At the rVV10 level, HfSSe (P3m1) (+2% biaxial strain in the (0001) plane) shows an E(ε) − E(0) of 8.427 meV/atom and an avg. in-plane stress (+ = tension) of 2.700 GPa.
According to DFT-LDA, zinc-blende gallium arsenide (F-43m, no. 216) (under +1.5% shear between [110] and [001]) has an E(ε) − E(0) of 0.902 meV/atom and a shearing stress (τ) of 0.849 GPa.
At the HSE level, tetragonal PbSiGe6 (I-4, no. 82) (+3% biaxial strain in (001), no Poisson relaxation) shows an E(ε) − E(0) of 19.45 meV/atom and an avg. in-plane stress (+ = tension) of 3.980 GPa.
According to GGA-PBEsol, tetragonal strontium orthogermanate (Sr2GeO4) (I4/mmm, no. 139) ((001) biaxial strain, ε = +2%) has an E(ε) − E(0) of 6.541 meV/atom and an avg. in-plane stress (+ = tension) of 4.119 GPa.
At the PET-OMAD-S (machine-learned potential) level, GaAl4N5 (I4/m) (+1.5% uniaxial strain along [001], other dimensions held) shows an E(ε) − E(0) of 2.444 meV/atom and a uniaxial normal stress (compression negative) of 5.859 GPa.
At the HSE level, Pt6CdAg3 (Pm) (+1.5% biaxial strain in the (010) plane) (remark: doubtful) shows an E(ε) − E(0) of 6.745 meV/atom.
According to DFT-LDA, tetragonal ordered Ga0.5Al0.5N (P4/nmm, no. 129) (under +3% shear between [110] and [001]) has an E(ε) − E(0) of 6.466 meV/atom and a shearing stress (τ) of 7.869 GPa.
According to Stillinger-Weber (force field), beta-mercury sulfide (F-43m, no. 216) (under +2.4% shear between [110] and [001]) has an E(ε) − E(0) of 1.355 meV/atom and a shearing stress (τ) of 0.711 GPa.